We ran PBEsol on HSE06 geometries on interstitial H (charge 0; spin moment 1 μB; 0.1 Å into the Si from the interface; nearest its centre are H at 0.0 Å, Si at 1.5 Å and Si at 2.3 Å) in a stack of SiO2 on Si(001) (model 2) (remark: atoms' shifts narrowly missed their lab check; one small model of the interface) and found that its initial-state Si 2p binding energy shift due to the defect, for a single atom 3.7 Å from the defect centre is 0.13 eV, its initial-state Si 2p binding energy shift due to the defect, for a single atom 3.8 Å from the defect centre is 0.05 eV, its initial-state O 1s binding energy shift due to the defect, for a single atom 3.8 Å from the defect centre is -0.01 eV and its initial-state Si 2p binding energy shift due to the defect, for a single atom 3.9 Å from the defect centre is 0.05 eV.